an extra Bi atom in fluorosilicate glass (SiOF) with 7% F, mean over cells' lowest sites by DFT (r2SCAN) (remark: not checked against measurements; the glass is a bond-switching model) -> transition level ε(2+/+) measured from the VBM 1.61 eV, transition level ε(+/0) measured from the VBM 3.11 eV, transition level ε(0/-) measured from the VBM 5.81 eV
4H-SiC in P63mc, W on C's site, on the 2b site with 4 Si neighbours at a mean 1.88 Å, with the pure elements as reservoirs by hybrid DFT (HSE06) (remark: a hybrid suits this metal reservoir poorly; not checked against measurements) -> defect formation energy E^f for a mid-gap Fermi level 9.02 eV, favored charge state for the Fermi level at the gap center 1 e, defect formation energy at the valence band maximum (q = +3) 5.58 eV, defect formation energy at the valence band maximum (q = +2) 6.20 eV, defect formation energy at the valence band maximum (q = +1) 7.45 eV, defect formation energy at the valence band maximum (q = 0) 9.20 eV
Si in Fd-3m, Al substituting for Si at the Lomer dislocation, Burgers vector 1/2⟨110⟩, line along ⟨110⟩, glide plane (001), core structure: 5/7 ring, one defect per 15.4 Å of line by DFT (r2SCAN) (remark: the crystal between the cell's cores is strongly sheared) -> Al nearest-neighbour distance at the dislocation core (q = -1) 2.48 Å, net atomic charge of Al at the dislocation core from Löwdin population analysis, charge state -1 0.06 e, lowest-energy site to core center distance (q = -1) 3.0 Å, excess Voronoi volume of its most stable site in the clean dislocation core, for charge state -1 20.7 %
clean (100) surface of TiN, bis(tert-butylimido)bis(dimethylamido)molybdenum adsorbed on a full inhibitor layer of butylphosphonic acid (bound by BuPO3H2 → PC4H10O3* + ½ H2; 5.6 per nm²), in-plane cell area 1.78 nm², pressure of the gas 10 Pa by transition-state theory on optB88-vdW//r²SCAN+rVV10 (remark: not checked against measurements; its electronic state is in doubt; with estimated vibrations) -> common logarithm of the fraction of sites occupied by the intact molecule at equilibrium at 250 °C, disregarding reactions -8.8